Simulation summary

* bare Ru(0001) surface, reaction Ru(tmm)(CO)3 → Ru(tmm)(CO)2* + CO* (Ru(tmm)(CO)3 = tricarbonyl(trimethylenemethane)ruthenium) at a full inhibitor layer of ethanethiol (bound by EtSH → C2H5S* + ½ H2; 6.3 per nm²), slab cell with a surface area of 1.57 nm²: rev-vdW-DF2//r²SCAN+rVV10 (remark: not checked against measurements; a higher saddle may lie on the way; a spectator ligand has slipped on or left its metal; an unconfirmed saddle; the inhibitors move aside, over an unknown barrier) transition-state energy (relative to the separated reactants) 2.42 eV, activation barrier (from the adsorbed state) 2.70 eV, shift of the transition-state energy by the inhibitor (inhibited less uninhibited surface, each at its best site) 5.75 eV
* methylated amorphous SiO2 (a model of SiOCH), with 2.8 Si-CH3 and 1.4 OH per nm², reaction O-[C4H12NSi]* + RuCp2 → O-Ru(C5H5)* + [C4H12NSi]C5H5 (RuCp2 = bis(cyclopentadienyl)ruthenium) at a full inhibitor layer of bis(dimethylamino)dimethylsilane (bound by SiMe2(NMe2)2 + H* → SiC4H12N* + C2H7N; 0.7 per nm²), 1.45 nm² cell: r²SCAN+rVV10 (remark: not checked against measurements; a higher saddle may lie on the way; one patch of a glass that a learned potential made; the slab may have a lower form) transition-state energy (relative to the separated reactants) 3.00 eV, activation barrier (from the adsorbed state) 3.62 eV
* amorphous Si₃N₄ film surface with NH₂ and NH site densities of 4.3 and 4.3 nm⁻², respectively, reaction N-H* + MoO2(acac)2 → N-MoO2(acac)* + Hacac (MoO2(acac)2 = bis(acetylacetonato)dioxomolybdenum) at a full inhibitor layer of acetic acid (bound by AcOH + NH2* → C2H3O2* + NH3; 4.3 per nm²), slab cell with a surface area of 1.16 nm²: ωB97M-V//r²SCAN+rVV10 (remark: not checked against measurements; an unconfirmed saddle; its edge-sharing tetrahedra may be unusually reactive; one patch of a glass that a learned potential made; the slab has a lower form) transition-state energy (relative to the separated reactants) 0.95 eV, activation barrier (from the adsorbed state) 2.06 eV, shift of the transition-state energy by the inhibitor (inhibited less uninhibited surface, each at its best site) 1.44 eV
* OH-terminated amorphous Al₂O₃ (7.2 OH nm⁻²), reaction Mo(MeCp)(CO)2(NO) → Mo(MeCp)(CO)(NO)* + CO (Mo(MeCp)(CO)2(NO) = dicarbonyl(methylcyclopentadienyl)(nitrosyl)molybdenum) at a full inhibitor layer of acetylacetone (enol) (bound by Hacac + OH* → C5H7O2* + H2O; 3.6 per nm²), less one molecule per cell,, slab cell with a surface area of 1.11 nm²: rev-vdW-DF2//r²SCAN+rVV10 (remark: not checked against measurements; one patch of a glass that a learned potential made; the slab has a lower form) transition-state energy (relative to the separated reactants) 1.69 eV, activation barrier (from the adsorbed state) 2.27 eV, shift of the transition-state energy by the inhibitor (inhibited less uninhibited surface, each at its best site) 1.35 eV, reaction energy (from the separated reactants to the adsorbed products) 1.49 eV, reaction energy (from the separated reactants to the separated products) 1.62 eV
* bare W(110) surface, reaction [C5H13O2Si]* + Ru(tmm)(CO)3 → [C5H13O2Si]Ru(tmm)(CO)2* + CO (Ru(tmm)(CO)3 = tricarbonyl(trimethylenemethane)ruthenium) at a full inhibitor layer of trimethoxy(propyl)silane (bound by Si(nPr)(OMe)3 → SiC5H13O2* + CH2O* + ½ H2; 2.0 per nm²), slab cell with a surface area of 1.48 nm²: rev-vdW-DF2//r²SCAN+rVV10 (remark: not checked against measurements; an unconfirmed saddle) transition-state energy (relative to the separated reactants) 1.38 eV, activation barrier (from the adsorbed state) 1.96 eV